Computed values

2H-silicon carbide [P6_3mc] (initial structure: wurtzite) was studied in vdW-DF-C09, where its calculated band gap equals 2.22 eV. In experiments on it, the band gap is 3.3 eV (2H, indirect).
Within HSE03, NaCl-type strontium oxide is found to have a calculated band gap of 4.50 eV. Experimentally, it has a band gap of 5.8 eV.
Within DFT (PBE), GePbCSn [P3m1] (-1.5% biaxial strain parallel to (0001)) is found to have a calculated band gap of 0.00 eV.
Within HSE06@PBE, a sheet of SnPbSSe (in-plane strain: -0.75%, biaxial) is found to have a calculated band gap of 1.62 eV.
Within HSE06@PBE, a sheet of HfSSe is found to have a calculated band gap of 1.42 eV.
fluorite-type PtGa2 [Fm-3m] (constrained to the AuGa2 lattice) was studied in DFT (PBEsol), where its calculated band gap equals 0.00 eV. When unstrained PtGa2 (CaF2 type, Fm-3m) is measured, the band gap is 0 eV (a metal, no gap).
PbZnSSe [P-6m2] (on the lattice of SnZnSSe) was studied in PBE0, where its calculated band gap equals 1.77 eV.
Within DFT (PBEsol), HfSi4C5 [R3m] is found to have a calculated band gap of 1.21 eV.
A sheet of Sb2Se2Te (uniaxial ΔL/L0 = +1.5% along the in-plane direction orthogonal to a shortest lattice vector) was studied in DFT (r2SCAN), where its calculated band gap equals 0.91 eV.
GeSiO4 [Imm2] was studied in GLLB-SC, where its calculated band gap equals 7.50 eV.
Cs2MnS2 [Ibam] (uniaxial strain ∥ [001]: -0.75%) was studied in DFT (PBEsol), where its calculated band gap equals 0.95 eV.
TiSnO4 [Pnc2] (uniaxially strained by -2.4% along [010], zero transverse strain) was studied in HSE03, where its calculated band gap equals 4.25 eV.